First-principles data

We ran rev-vdW-DF2 on CH adsorbed on the Ir(111) surface with 7.8 preadsorbed CH per nm² (1.03 nm² cell) and found that its shortest C–Ir bond length between adsorbate and surface is 2.00 Å and its d(C–H) in the adsorbate is 1.10 Å.

When Al/Ir-terminated IrAl(110) with adsorbed cyclo-CCCH$_{2}$CH$_{2}$CHCHCHCH$_{2}$ is calculated with rev-vdW-DF2, the shortest C–Ir bond length between adsorbate and surface is 2.11 Å, the shortest C–Al bond length between adsorbate and surface is 2.14 Å and the longest carbon-carbon bond length in the adsorbate is 1.55 Å.